TaW5 in C2/m, (110) face, 9.0 Å film | DFT-r2SCAN | specific surface energy 4.0 J m⁻²